DFT results

Q: What does r²SCAN give for D0a Ni3Mo?
A: The bulk modulus is 256 GPa.

Q: What does r2SCAN+rVV10 give for Ca3NF3 in Pm-3m?
A: The bulk modulus is 84 GPa.

Task: estimate the r²SCAN result for CsTlZnB2O5 in P1.
Answer: bulk modulus 30 GPa

Q: What does r²SCAN give for V2Co2O7 in P-1?
A: The bulk modulus is 116 GPa.